β-ZrF4(-111) slab, reaction Zr* + 4 F* + 4 SiBr4(g) → Zr vacancy + ZrBr4(g) + 4 SiFBr3(g) at a top Zr atom (originally bonded to 6 F), 1.80 nm² surface cell by HSE06-D3(BJ)//r2SCAN+rVV10 (remark: r2SCAN+rVV10 missed its lab check on which materials etch) → energy of the overall reaction per atom removed 1.21 eV
bare hexagonal La2O3(0001), ordered monolayer of the alcohol C8H18O (R-OH → RO* + H*, R = octyl, H* on a surface anion), 2.99 molecules per nm², 2 per cell by optB88-vdW on rev-vdW-DF2 geometries (remark: this kind of calculation missed its lab check; such changes were mostly too negative; includes a rearrangement of the surface) → coating-induced work function change Δφ from the vacuum level shift under flat-band conditions -1.12 eV
a-In-Zn-O (cation ratio In:Zn = 5:1), O atom (bonded to 4 In; 2.69 Å from the defect) at interstitial H (charge -1; as H on metal; nearest metals In at 1.8 Å, In at 1.9 Å, In at 3.0 Å, In at 3.5 Å and Zn at 3.6 Å) by LAK on r2SCAN geometries (remark: such values missed their lab check; a learned potential made the glass; usually not the lowest form at this charge) → ¹⁷O NMR quadrupolar coupling parameter C_Q -1.79 MHz
one adsorbed Al atom on an Zr(0001) substrate by transition-state theory on PBEsol (remark: the same calculation in r2SCAN+rVV10 missed its lab check on barriers; only a scale, as the barrier is under 3 kT) → Γ_hop per path in the easiest direction at 250 °C 4.5e+11 s⁻¹, Γ_hop per path in the easiest direction at 400 °C 7.3e+11 s⁻¹
a-Ga-Zn-O (cation ratio Ga:Zn = 5:1), Ga atom (bonded to 5 O at 1.83 to 2.05 Å) (the lower in coupling of 2 such), defect-free, melt-quenched sample 8 by HSE06 on r2SCAN geometries (remark: such values missed their lab check; a learned potential made the glass) → ⁷¹Ga C_Q -20.5 MHz
single Bi adatom at an A step (with a square microfacet) of Os(0001) by transition-state theory on RPBE with r2SCAN+rVV10's prefactor (remark: the same calculation in r2SCAN+rVV10 missed its lab check on barriers) → hop frequency per pathway for crossing the descending step at 25 °C 2e+10 s⁻¹, hop frequency per pathway for crossing the descending step at 100 °C 4.4e+10 s⁻¹
hydroxylated (101) surface of α-cristobalite SiO2, 4.9 OH nm⁻², all single silanols, reaction O-Mn(iPr-amd)* + NH3 → O-Mn(NH2)* + HiPr-amd (co-reactant's ligand exchange; following O-H* + Mn(iPr-amd)2 → O-Mn(iPr-amd)* + HiPr-amd; the grafted Mn is bonded to one O and one OH of the surface; iPr-amd = N,N'-diisopropylacetamidinato), 1.63 nm² surface cell by r2SCAN+rVV10 (remark: not checked against measurements) → ΔE_ads before reaction (negative if bound) -0.88 eV, energy of the separated products relative to the separated reactants, at the best site found 0.91 eV, reaction energy excluding product desorption (separated reactants to adsorbed products) 0.00 eV
a Ge dangling bond (backed by three Ge) near the interface of GeO2 on Ge(001) (model 2), 0.2 Å into the Ge from interface 2, total charge 0, reaction: Ge• + H2 → Ge-H + H by HSE06 (remark: one path at one site in one model; not checked against measurements) → energy of the separated products relative to the separated reactants 1.51 eV
beta-Ga2O3, Ge_Ga–Zn_Ga complex, most favourable atomic arrangement for each defect charge by HSE06 (remark: the pair may not be bound; the supercell may bias an open shell's anisotropy; not checked against measurements) → lowest principal elastic dipole moment at charge +2 and E_F = E_v (positive sign: defect expands the lattice) 1.2 eV, intermediate principal value of the force dipole tensor (elastic dipole, positive for dilation of the crystal) in the +2 charge state, E_F at the valence band top 6.9 eV, highest elastic dipole principal value for the defect with charge +2, Fermi level at the top of the valence band (expansion positive) 6.9 eV
oxygen interstitial near the heterointerface of an amorphous La2O3 film on amorphous SiO2, 2.7 Å into amorphous La2O3 from interface 1, bonded to 2 La + 1 O at charge 0 and to 3 La + 1 Si at charge -2 by r²SCAN (remark: one site in one model; shallow levels aren't counted; includes a wider rearrangement of the stack; the defect moves or rebonds away from this site) → thermodynamically stable charge state with E_F at the valence band maximum of amorphous La2O3 0.00 e, equilibrium defect charge in the n-type limit, E_F = E_C of amorphous La2O3 -2 e
SiH3Cl* ⟶ SiH3* + Cl* on a 9.5 nm⁻² Cl-precovered, Si-terminated NiSi2(111) surface, surface cell area 1.15 nm² by r2SCAN+rVV10//rev-vdW-DF2 (remark: the same calculation in rev-vdW-DF2 missed its lab check on clean surfaces' barriers; the surface itself rearranges; the layer rearranges into a higher form than its reference, and a lower one may exist) → reaction barrier measured from the adsorbed reactant 3.34 eV, reverse E_a relative to isolated adsorbed products 2.02 eV, apparent activation barrier, referenced to the gas-phase reactant 3.09 eV
[Ru(SO4)(OH)(H2O)4]⁻(aq), octahedral, singlet, ligand bound by 1 sulfuryl O; ligand, in any protonation state: sulfate by B3LYP-D4/C-PCM with no outer waters → max. harmonic vib. freq. 3804 1/cm